amorphous InGaZnO4, In atom (bonded to 4 O; to 5 O without the defect; 2.45 Å from the defect) at an O vacancy holding one H (charge -1; as H on metal; the missing O was bonded to 3 In and 1 Zn; nearest metals In at 2.1 Å, Zn at 2.3 Å, In at 2.5 Å, In at 2.8 Å and Ga at 3.0 Å) | DFT-r2SCAN (remark: not checked against measurements; a learned potential made the glass; it may ionize in a larger cell; metals trap two of the electrons, and in HSE06 such forms are almost never as stable as charge +1; includes a lasting rearrangement of the glass; without the cell's charged background, about 0.2 eV higher per unit of positive charge; with the core hole its sign may differ) | In 1s XPS binding energy shift (initial-state approximation) referenced to the mean of all In sites in the defect-free film: 0.33 eV | initial-state In 1s core-level shift (CLS) from the same atom's binding energy in the pristine structure: 0.32 eV